DFT results

According to r²SCAN on HSE06 geometries, an oxygen divacancy (V_O–V_O) in monoclinic hafnium dioxide (space group P21/c, #14) (charge -1, spin 1/2, on the O site with 4 Hf at a mean 2.20 Å and the O site with 4 Hf at a mean 2.20 Å, about Ci symmetry, nucleus: Hf with 6 O at 2.05 to 2.26 Å, 3.42 Å from the atom with the most spin, mean of 2 alike) (remark: hardly checked against measurements for such a metal; the orbital term is left out, and may be large; the isotropic part lacks core polarization) has an isotropic hyperfine coupling constant of ¹⁷⁷Hf of 3.91 MHz and a ¹⁷⁷Hf anisotropic hyperfine parameter b (A∥ = a + 2b) of 1.11 MHz.